Simulation summary

According to vdW-DF-cx, a (101)-oriented surface of V2RhPd2 (I4/mmm, tetragonal) (8.0 Å thick layer) (remark: doubtful: it includes the strain energy of another functional's geometry) has a surface energy per unit area of 2.92 J m⁻².

At the AM05 level, a (110)-oriented surface of TaPt2 (I4/mmm, tetragonal) (9.5 Å thick layer) (remark: doubtful: it includes the strain energy of another functional's geometry) shows a surface energy per unit area of 2.24 J m⁻².

According to LDA, a (100)-oriented surface of Pd5Se (C2/m, monoclinic) (15.4 Å thick layer) (remark: doubtful: it includes the strain energy of another functional's geometry) has a surface energy per unit area of 1.81 J m⁻².

At the HSE06 level, a (100)-oriented surface of Co3Si (I4/mmm, tetragonal) (3.5 Å thick layer) (remark: doubtful: it includes the strain energy of another functional's geometry) shows a surface energy per unit area of 1.04 J m⁻².

According to PBEsol, a (11-20)-oriented surface of Mn2FeCo (R3m, rhombohedral) (3.6 Å thick layer) (remark: doubtful) has a surface energy per unit area of 3.05 J m⁻².

At the HSE06 level, a (100)-oriented surface of Ga7Al3 (C2/m, monoclinic) (14.8 Å thick layer) (remark: doubtful: it includes the strain energy of another functional's geometry) shows a surface energy per unit area of 0.69 J m⁻².

According to HSE06, a (100)-oriented surface of CrB-type niobium monoboride (9.8 Å thick layer) (remark: doubtful: it includes the strain energy of another functional's geometry) has a surface energy per unit area of 4.24 J m⁻².

According to r²SCAN, the (110) surface of YRhPdZn (F-43m) (11.4 Å film) has a surface energy per unit area of 1.18 J m⁻².